{"compound": "Mo3B2(100)/Mg2SiO4(100)", "method": "r2SCAN+rVV10 with HSE06 band edges", "remark": "this method failed a lab check: a barrier's change between two metals on one substrate", "n-type Schottky barrier height [eV]": 2.03, "p-type Schottky barrier height [eV]": 4.75}
{"compound": "P-6m2 WN(10-10) on P63/mmc InSe(0001)", "method": "r2SCAN+rVV10 with HSE06 band edges", "remark": "this method failed a lab check: a barrier's change between two metals on one substrate", "n-type Schottky barrier height [eV]": 0.502, "p-type Schottky barrier height [eV]": 0.620}